Simulation summary

wurtzite gallium nitride, Fe-for-Ga substitution next to an As-for-N substitution (Fe_Ga–As_N), charge -1, spin 2, about C1 symmetry, nucleus: Ga with 4 N at 1.90 to 1.96 Å, 3.27 Å from the atom with the most spin; r²SCAN on HSE06 geometries (remark: the isotropic part lacks core polarization; in a test radical the isotropic part was over 25% off the all-electron value); isotropic ⁶⁹Ga hyperfine coupling a 10.1 MHz; axial ⁶⁹Ga hyperfine coupling b (A∥ = a + 2b) 0.72 MHz
beta-gallium oxide, Li-for-Ga substitution next to a Be-for-Ga substitution (Li_Ga–Be_Ga), charge 0, spin 1/2, on the Ga site with 4 O at a mean 1.84 Å and the Ga site with 4 O at a mean 1.84 Å, about C1 symmetry, nucleus: Ga with 4 O at 1.82 to 1.86 Å, 3.14 Å from the atom with the most spin; hybrid DFT (HSE06) (remark: the isotropic part lacks core polarization); isotropic ⁶⁹Ga hyperfine coupling a -41.0 MHz; axial ⁶⁹Ga hyperfine coupling b (A∥ = a + 2b) 0.67 MHz